DFT results

Formula; Case; Method; Remark; Result
isolated Ag adatom on Pd(111); -; DFT-PBEsol; -; "minimum adatom–Pd distance at the TS of the lowest-barrier hop 2.60 Å; zTS − z_top(clean) for the lowest-barrier hop 2.11 Å; atoms-in-molecules (AIM) charge at the saddle point of the minimum-barrier hop 0.18 e; absolute Hirshfeld spin moment of the adatom at the saddle point of the easiest hop 0.00 Bohr magnetons"
In ad-cluster of 3 atoms on Co(0001); lowest flat-lying form; RPBE; -; "shortest In-In bond length in the cluster 3.23 Å; shortest adsorbate–Co(surface) distance 2.71 Å; sum of the Bader charges of the cluster atoms 0.77 e; Hirshfeld net spin population N↑ − N↓ of the cluster 0.3 Bohr magnetons; cluster–substrate binding energy excluding the relaxation of the detached cluster (positive = bound) 4.97 eV"
the gas-phase reaction MoOF4 + SiH(OSiH3)3 → MoO(Si(OSiH3)3)F3 + HF; "second reactant: a molecular model of a hydride; surface modeled: silica"; r2SCAN-D4//ωB97X-D3(BJ); not checked against measurements; enthalpy of reaction at 298 K 111.7 kJ mol⁻¹
gas-phase dissociative ionization e⁻ + SiMe2I2 → SiMeI2 + CH3⁺ + 2 e⁻; -; PBE0-D3(BJ)//ωB97X-D3(BJ); not checked against measurements; 0 K thermochemical limit for the reaction 13.62 eV
Al substituting for Si at the coincidence interface of B20 CoSi(001) with O-terminated α-quartz SiO2(0001); one solute atom per 1.54 nm², matched at 8:7 surface cells, rotated by 0°, SiO2 strained by 2.9% and 1.8%; DFT-PBEsol; "the same calculation in r2SCAN missed its lab check; an idealized interface, with no sites tried inside the SiO2; the partner has distorted; the host has moments that may be an artifact; the interface was relaxed in a higher electronic state; the conductor would break within itself first; the fracture surfaces are metastable; the bare oxygen-rich face may have a lower form"; Rice-Wang change in cleavage work per impurity atom (negative when embrittling), impurity left on the CoSi side of the cleaved interface 0.50 eV
NiCl2(10-14); reaction Ni* + 2 Cl* + iPrOH(g) → Ni vacancy + NiCl(OiPr)(g) + HCl(g) at a top Ni atom (originally bonded to 5 Cl), 1.44 nm² cell; ωB97M-V//r2SCAN+rVV10; r2SCAN+rVV10 missed its lab check on which materials etch; overall energy of reaction per atom etched 4.16 eV
gas-phase reaction GeH2(NMe3) → GeH2 + NMe3; -; a collision-limit estimate on ωB97M(2)//PBE0-D3(BJ); not checked against measurements; "log10 of the upper-bound first-order rate constant (s⁻¹) in the high-pressure limit at 200 °C 4.1; log10 of the upper-bound first-order rate constant (s⁻¹) in the high-pressure limit at 300 °C 6.4; log10 of the upper-bound first-order rate constant (s⁻¹) in the high-pressure limit at 400 °C 8.0"
OH-covered amorphous SiO2 (4.1 nm⁻²); etch step (*O)2Si(OH)2 + H2O(g) → (*O)Si(OH)3 + *OH (H2O breaking the Si-O back bond, with a neighbouring group of the surface as the proton's relay), at a site where one Si atom starts bonded to O at 1.60, O at 1.63, O at 1.64, O at 1.64 Å, 1.45 nm² cell; RPBE//r2SCAN+rVV10; "r2SCAN+rVV10 missed its lab check on barriers; a higher saddle may lie on the way; one patch of a glass that a learned potential made; one site of one small amorphous model; the surface is metastable, as it has a lower form"; "reaction barrier with respect to the adsorbed reactant 2.42 eV; energy of the transition state relative to the isolated reactants 2.07 eV; reverse barrier 1.81 eV"
a-SiC:H with 42 at.% H (modeled as Si40C44H60); reaction Si-Si + H2 → Si-H + H-Si of one molecule with one Si-Si bond, at one 2.4 Å bond picked for a low transition state, with the attacked Si bonded to 3 C and 1 Si, and the leaving Si to 3 C and 1 Si at angles of 96°, 101° and 118° to the bond; r2SCAN on r2SCAN+rVV10 geometries; "barely checked against measurements; the glass is a bond-switching model; other bonds change too; probably about 0.2 eV too low, to judge by coupled cluster on molecules; the highest of 2 saddles"; "ETS (vs. free gas + empty glass) 2.07 eV; barrier to reaction from the molecule's energetically most favourable state beside the bond 2.09 eV"
the reaction CH3C(CH)CH3* → CH3C(CH)CH2* + H* on Si-terminated hexagonal MoSi2(10-11); -; harmonic transition-state theory on RPBE//rev-vdW-DF2; the barrier may be too low, as DFT didn't follow the whole path; "log10(kf/s⁻¹) at 200 °C 2.9; log10(kf/s⁻¹) at 300 °C 4.7; log10(kf/s⁻¹) at 400 °C 5.9; log10(k_rev/s⁻¹) at 300 °C, per site at unit coverages 2.8"
the reaction Ru(CO)2* → Ru(CO)* + CO* on Ru(0001) precovered with 3.9 N per nm²; 1.02 nm² cell; harmonic transition-state theory on r2SCAN+rVV10//rev-vdW-DF2; "the same calculation in rev-vdW-DF2 missed its lab check on clean surfaces' barriers; the barrier may be too high, as the path starts above the reactants' lowest state; the search may have missed a lower arrangement of the layer"; "log10(kf/s⁻¹) at 200 °C 5.8; log10(kf/s⁻¹) at 300 °C 7.0; log10(kf/s⁻¹) at 400 °C 7.8; log10(k_rev/s⁻¹) at 300 °C, per site at unit coverages 8.7"
inward diffusion of H at the Ni/Si-terminated NiSi(010) surface; axes b < a < c, 1.7 H atoms/nm², from its most stable site on the surface to that up to 2.15 Å deep; BEEF-vdW on rescaled rev-vdW-DF2 geometries; not checked against measurements; overall activation energy (no ZPE) 1.43 eV
O vacancy near the interface between amorphous Al2O3 and bixbyite In2O3(001), Al2O3 on top; 0.1 Å into the amorphous Al2O3 from interface 1, at a site bonded to 2 Al + 2 In, Fermi level at the VBM of bixbyite In2O3, against O2 molecules; DFT-HSE06; "one site in one model; a nearby site is lower; a lower state of another sort isn't counted; not converged with the cell's size; a lower structure may be missing; not checked against measurements"; defect formation energy in charge state +2 -1.33 eV
seventh transition state in the aqueous cleavage of the Si-N bond of Si(NH2)2(OH)-NHSiH3 (a cluster model of silicon nitride) by HF; "3 further explicit waters, etchant at 1 mol/L, associative path; at this point: Si-N breaks"; B3LYP-D4/C-PCM; -; "Si–N_LG distance (LG: leaving group) 2.511 Å; imaginary frequency (absolute value) 103 cm^-1"
amorphous Al2O3 between W(110) electrodes; "Al atom (bonded to 6 O at 1.82 to 2.19 Å; 3.3 Å into the amorphous Al2O3 from the electrode's outer plane) in a stack"; PBEsol ΔSCF on r2SCAN geometries; "atoms' shifts narrowly missed their lab check; one small model of the interface; the stack has a lower, rebuilt form; the oxide's binding energies are probably too high"; XPS binding energy of Al 2p with respect to the Fermi level, calibrated to a single experimental line 75.33 eV
bare anatase TiO2(101); "etch step *TiBr2 + HBr(g) → *TiBr2-Br + H (on 1 O) (HBr splitting its H-Br bond; once the site has reacted with 2 HBr), 1.16 nm² cell"; r2SCAN+rVV10; "the reference surface relaxed to a lower form; the saddle covers only a later part of the step; the site starts with other ligands than the equation's; charges from the smooth valence density"; "Bader charge of the reacting O atom at the transition state -1.25 e; Bader charge of the reacting Ti atom at the transition state 2.29 e; Bader charge of the reacting Br atom at the transition state -0.29 e; Bader charge of the reacting H atom at the transition state 0.29 e"